Computed values

Q: What does r²SCAN ΔSCF on r²SCAN+rVV10 geometries give for a W atom (in F5W; bonded to 5 F, and to 2 N of the surface) of reacted WF6 (split into F5H2NW (with NH2 from the slab, on N) and F (on Al)) on AlN(10-10) fully covered with Al-NH2 and N-H groups (one NH2 per top Al, one H per top N) (adsorbate coverage of 1.08 per nm²) (remark: not checked against measurements; other products may be lower; less sure for a transition metal in a compound)?
A: The initial-state part of the W 4f7/2 shift (relative to W bonded to 6 F in gaseous WF6) is -2.82 eV.

Task: estimate the r²SCAN ΔSCF on r²SCAN+rVV10 geometries result for a W atom (bonded to 6 F) of intact adsorbed WF6 on monoclinic HfO2 (-111) surface after fluorination (18.3 × 10¹⁴ F atoms/cm²) (adsorbate coverage of 0.76 per nm²) (remark: not checked against measurements; the surface is metastable, as it has a lower form; a bond of the surface opens; less sure for a transition metal in a compound).
Answer: initial-state part of the W 4f7/2 shift (relative to W bonded to 6 F in gaseous WF6) 1.05 eV